DFT results

## Bi(CO<sub>3</sub>)F [P-62m, #189], electrons as charge carriers
HSE06 + spin-orbit coupling results
maximum S²σ/τ at 300 K: 5.5 ×10¹⁰ W/(m K² s)
maximum S²σ/τ at 600 K: 16 ×10¹⁰ W/(m K² s)
maximum S²σ/τ at 900 K: 24 ×10¹⁰ W/(m K² s)

## Ba3SrTa2O9 [P63/mmc], holes
HSE06 + spin-orbit coupling results
maximum S²σ/τ at 300 K: 6.2 ×10¹⁰ W/(m K² s)
maximum S²σ/τ at 600 K: 12 ×10¹⁰ W/(m K² s)
maximum S²σ/τ at 900 K: 16 ×10¹⁰ W/(m K² s)

## In7GaP8 [F-43m], electrons
r2SCAN + spin-orbit coupling results
maximum S²σ/τ at 300 K: 1.2 ×10¹⁰ W/(m K² s)
maximum S²σ/τ at 600 K: 3.1 ×10¹⁰ W/(m K² s)
maximum S²σ/τ at 900 K: 8.3 ×10¹⁰ W/(m K² s)

## CaLa<sub>2</sub>S<sub>2</sub>F<sub>4</sub> [I4/mmm, #139], electrons as charge carriers
r2SCAN + spin-orbit coupling results
maximum S²σ/τ at 300 K: 4.7 ×10¹⁰ W/(m K² s)
maximum S²σ/τ at 600 K: 11 ×10¹⁰ W/(m K² s)
maximum S²σ/τ at 900 K: 16 ×10¹⁰ W/(m K² s)

## AgZnVO4 [I-4], electrons
r2SCAN + spin-orbit coupling results
maximum S²σ/τ at 300 K: 5.1 ×10¹⁰ W/(m K² s)
maximum S²σ/τ at 600 K: 15 ×10¹⁰ W/(m K² s)
maximum S²σ/τ at 900 K: 26 ×10¹⁰ W/(m K² s)

## germanium difluoride (GeF<sub>2</sub>) [Pnma, #62], electrons as charge carriers
HSE06 + spin-orbit coupling results
maximum S²σ/τ at 300 K: 8.9 ×10¹⁰ W/(m K² s)
maximum S²σ/τ at 600 K: 24 ×10¹⁰ W/(m K² s)
maximum S²σ/τ at 900 K: 41 ×10¹⁰ W/(m K² s)

## CaZn7O8 [P3m1], holes
r2SCAN + spin-orbit coupling results
maximum S²σ/τ at 300 K: 16 ×10¹⁰ W/(m K² s)
maximum S²σ/τ at 600 K: 34 ×10¹⁰ W/(m K² s)
maximum S²σ/τ at 900 K: 41 ×10¹⁰ W/(m K² s)

## beryllium diphosphide (BeP<sub>2</sub>) [C2/c, #15], holes
r2SCAN + spin-orbit coupling results
remark: The undoped crystal's own electrons and holes change the coefficient by 10 μV/K or more up to 10¹⁸ per cm³ at 900 K, and the second set's often at heavier doping and lower temperature too. Those values hang on the gap, and on giving electrons and holes the same relaxation time. r2SCAN usually makes a gap too narrow. HSE06 gives these bands a gap of 1.53 eV
maximum PF/τ at 300 K with a Seebeck coefficient of at least 100 μV/K in magnitude: 9.3 ×10¹⁰ W/(m K² s)

## Ag3(PF6)F2 [C222], electrons
r2SCAN + spin-orbit coupling results
maximum S²σ/τ at 300 K: 3.8 ×10¹⁰ W/(m K² s)
maximum S²σ/τ at 600 K: 10 ×10¹⁰ W/(m K² s)
maximum S²σ/τ at 900 K: 17 ×10¹⁰ W/(m K² s)

## Cs2NaErF6 [Fm-3m], holes
r2SCAN + spin-orbit coupling results
remark: The holes are so heavy that they may hop rather than move in bands, which the calculation assumes
maximum S²σ/τ at 300 K: 15 ×10¹⁰ W/(m K² s)
maximum S²σ/τ at 600 K: 17 ×10¹⁰ W/(m K² s)
maximum S²σ/τ at 900 K: 16 ×10¹⁰ W/(m K² s)

## CaAlSiH [P3m1, #156], holes
r2SCAN + spin-orbit coupling results
remark: The undoped crystal's own electrons and holes change the coefficient by 10 μV/K or more up to 10¹⁸ per cm³ at 600 K and up to 10¹⁹ at 900 K, and the second set's often at heavier doping and lower temperature too. Those values, of which some even have their sign reversed, hang on the gap, and on giving electrons and holes the same relaxation time. r2SCAN usually makes a gap too narrow. HSE06 gives these bands a gap of 0.89 eV
maximum S²σ/τ at 300 K: 5.4 ×10¹⁰ W/(m K² s)
maximum S²σ/τ at 600 K: 21 ×10¹⁰ W/(m K² s)
maximum S²σ/τ at 900 K: 47 ×10¹⁰ W/(m K² s)

## Ba<sub>2</sub>PtHfO<sub>6</sub> [Fm-3m, #225], electrons as charge carriers
HSE06 + spin-orbit coupling results
maximum S²σ/τ at 300 K: 38 ×10¹⁰ W/(m K² s)
maximum S²σ/τ at 600 K: 87 ×10¹⁰ W/(m K² s)
maximum S²σ/τ at 900 K: 130 ×10¹⁰ W/(m K² s)

## potassium molybdate (K<sub>2</sub>MoO<sub>4</sub>) [C2/m, #12], holes
r2SCAN + spin-orbit coupling results
maximum S²σ/τ at 300 K: 5.5 ×10¹⁰ W/(m K² s)
maximum S²σ/τ at 600 K: 7.6 ×10¹⁰ W/(m K² s)
maximum S²σ/τ at 900 K: 8.8 ×10¹⁰ W/(m K² s)

## ZnScGaO<sub>4</sub> [R3m, #160], holes
r2SCAN + spin-orbit coupling results
maximum S²σ/τ at 300 K: 12 ×10¹⁰ W/(m K² s)
maximum S²σ/τ at 600 K: 25 ×10¹⁰ W/(m K² s)
maximum S²σ/τ at 900 K: 37 ×10¹⁰ W/(m K² s)

## NaPTeO5 [P-1], electrons
r2SCAN + spin-orbit coupling results
maximum S²σ/τ at 300 K: 8.8 ×10¹⁰ W/(m K² s)
maximum S²σ/τ at 600 K: 16 ×10¹⁰ W/(m K² s)
maximum S²σ/τ at 900 K: 19 ×10¹⁰ W/(m K² s)

## IrGa3 [P42/mnm], electrons
r2SCAN + spin-orbit coupling results
remark: The undoped crystal's own electrons and holes change the coefficient by 10 μV/K or more up to 10¹⁹ per cm³ at 300 K, up to 10²⁰ at 600 K and up to 10²⁰ at 900 K, and the second set's often at heavier doping and lower temperature too. Those values, of which some even have their sign reversed, hang on the gap, and on giving electrons and holes the same relaxation time. HSE06 gives these bands no gap
maximum PF/τ at 600 K with a Seebeck coefficient of at least 100 μV/K in magnitude: 29 ×10¹⁰ W/(m K² s)

## Rb<sub>2</sub>AgAsS<sub>4</sub> [P-1, #2], holes
HSE06 + spin-orbit coupling results
maximum S²σ/τ at 300 K: 9.9 ×10¹⁰ W/(m K² s)
maximum S²σ/τ at 600 K: 16 ×10¹⁰ W/(m K² s)
maximum S²σ/τ at 900 K: 18 ×10¹⁰ W/(m K² s)

## albite NaAlSi<sub>3</sub>O<sub>8</sub>, electrons as charge carriers
r2SCAN + spin-orbit coupling results
maximum S²σ/τ at 300 K: 3.0 ×10¹⁰ W/(m K² s)
maximum S²σ/τ at 600 K: 8.2 ×10¹⁰ W/(m K² s)
maximum S²σ/τ at 900 K: 15 ×10¹⁰ W/(m K² s)

## Ge<sub>2</sub>OF<sub>4</sub> [Cc, #9], holes
r2SCAN + spin-orbit coupling results
remark: The holes are so heavy that they may hop rather than move in bands, which the calculation assumes
maximum S²σ/τ at 300 K: 6.3 ×10¹⁰ W/(m K² s)
maximum S²σ/τ at 600 K: 11 ×10¹⁰ W/(m K² s)
maximum S²σ/τ at 900 K: 13 ×10¹⁰ W/(m K² s)

## Lu2Ta2O7 [Fd-3m], electrons
HSE06 + spin-orbit coupling results
maximum PF/τ at 300 K with a Seebeck coefficient of at least 100 μV/K in magnitude: 8.2 ×10¹⁰ W/(m K² s)

## NaSr<sub>3</sub>NbO<sub>6</sub> [R-3c, #167], holes
r2SCAN + spin-orbit coupling results
maximum S²σ/τ at 300 K: 14 ×10¹⁰ W/(m K² s)
maximum S²σ/τ at 600 K: 18 ×10¹⁰ W/(m K² s)
maximum S²σ/τ at 900 K: 19 ×10¹⁰ W/(m K² s)

## CaSc<sub>2</sub>Se<sub>4</sub> [P2/m, #10], electrons as charge carriers
HSE06 + spin-orbit coupling results
maximum S²σ/τ at 300 K: 7.2 ×10¹⁰ W/(m K² s)
maximum S²σ/τ at 600 K: 24 ×10¹⁰ W/(m K² s)
maximum S²σ/τ at 900 K: 46 ×10¹⁰ W/(m K² s)

## FeP4 [C2221], holes
r2SCAN + spin-orbit coupling results
remark: The undoped crystal's own electrons and holes change the coefficient by 10 μV/K or more up to 10¹⁸ per cm³ at 900 K, and the second set's often at heavier doping and lower temperature too. Those values hang on the gap, and on giving electrons and holes the same relaxation time. r2SCAN usually makes a gap too narrow. HSE06 gives these bands a gap of 1.81 eV
maximum S²σ/τ at 300 K: 12 ×10¹⁰ W/(m K² s)
maximum S²σ/τ at 600 K: 29 ×10¹⁰ W/(m K² s)
maximum S²σ/τ at 900 K: 42 ×10¹⁰ W/(m K² s)

## half-Heusler TiPdSn, electrons as charge carriers
HSE06 + spin-orbit coupling results
maximum S²σ/τ at 300 K: 13 ×10¹⁰ W/(m K² s)
maximum S²σ/τ at 600 K: 33 ×10¹⁰ W/(m K² s)
maximum S²σ/τ at 900 K: 58 ×10¹⁰ W/(m K² s)

## lead tetraborate (PbB<sub>4</sub>O<sub>7</sub>) [Pmn2<sub>1</sub>, #31], holes
r2SCAN + spin-orbit coupling results
maximum S²σ/τ at 300 K: 6.2 ×10¹⁰ W/(m K² s)
maximum S²σ/τ at 600 K: 18 ×10¹⁰ W/(m K² s)
maximum S²σ/τ at 900 K: 31 ×10¹⁰ W/(m K² s)

## NaCl-type thulium phosphide, holes
r2SCAN + spin-orbit coupling results
remark: The undoped crystal's own electrons and holes change the coefficient by 10 μV/K or more up to 10²¹ per cm³ at 300 K, up to 10²¹ at 600 K and up to 10²¹ at 900 K, and the second set's often at heavier doping and lower temperature too. Those values, of which some even have their sign reversed, hang on the overlap, and on giving electrons and holes the same relaxation time. r2SCAN can close a real gap. In the DFT code and without spin-orbit coupling, HSE06 gives these bands no gap
maximum S²σ/τ at 300 K: 0.58 ×10¹⁰ W/(m K² s)
maximum S²σ/τ at 600 K: 2.6 ×10¹⁰ W/(m K² s)
maximum S²σ/τ at 900 K: 5.5 ×10¹⁰ W/(m K² s)

## CuSbAs<sub>2</sub> [I-42d, #122], electrons as charge carriers
r2SCAN + spin-orbit coupling results
remark: The undoped crystal's own electrons and holes change the coefficient by 10 μV/K or more up to 10²⁰ per cm³ at 300 K, up to 10²⁰ at 600 K and up to 10²¹ at 900 K, and the second set's often at heavier doping and lower temperature too. Those values, of which some even have their sign reversed, hang on the overlap, and on giving electrons and holes the same relaxation time. r2SCAN can close a real gap. HSE06 gives these bands no gap
maximum S²σ/τ at 300 K: 11 ×10¹⁰ W/(m K² s)
maximum S²σ/τ at 600 K: 34 ×10¹⁰ W/(m K² s)
maximum S²σ/τ at 900 K: 50 ×10¹⁰ W/(m K² s)

## 6H-perovskite Ba<sub>3</sub>CaSb<sub>2</sub>O<sub>9</sub>, electrons as charge carriers
r2SCAN + spin-orbit coupling results
maximum S²σ/τ at 300 K: 2.7 ×10¹⁰ W/(m K² s)
maximum S²σ/τ at 600 K: 7.5 ×10¹⁰ W/(m K² s)
maximum S²σ/τ at 900 K: 12 ×10¹⁰ W/(m K² s)

## LiP5 [Pna21], holes
HSE06 + spin-orbit coupling results
maximum S²σ/τ at 300 K: 12 ×10¹⁰ W/(m K² s)
maximum S²σ/τ at 600 K: 25 ×10¹⁰ W/(m K² s)
maximum S²σ/τ at 900 K: 35 ×10¹⁰ W/(m K² s)

## Sc2O3 [R-3c], electrons
r2SCAN + spin-orbit coupling results
maximum S²σ/τ at 300 K: 40 ×10¹⁰ W/(m K² s)
maximum S²σ/τ at 600 K: 65 ×10¹⁰ W/(m K² s)
maximum S²σ/τ at 900 K: 74 ×10¹⁰ W/(m K² s)

## ScInSnF<sub>6</sub> [P3m1, #156], electrons as charge carriers
HSE06 + spin-orbit coupling results
maximum PF/τ at 300 K with a Seebeck coefficient of at least 100 μV/K in magnitude: 4.0 ×10¹⁰ W/(m K² s)

## AgZn<sub>2</sub>GaSe<sub>4</sub> [Pm, #6], holes
r2SCAN + spin-orbit coupling results
remark: The undoped crystal's own electrons and holes change the coefficient by 10 μV/K or more up to 10¹⁹ per cm³ at 300 K, up to 10²⁰ at 600 K and up to 10²⁰ at 900 K, and the second set's often at heavier doping and lower temperature too. Those values, of which some even have their sign reversed, hang on the gap, and on giving electrons and holes the same relaxation time. r2SCAN usually makes a gap too narrow. HSE06 gives these bands a gap of 0.53 eV
maximum S²σ/τ at 300 K: 5.0 ×10¹⁰ W/(m K² s)
maximum S²σ/τ at 600 K: 13 ×10¹⁰ W/(m K² s)
maximum S²σ/τ at 900 K: 21 ×10¹⁰ W/(m K² s)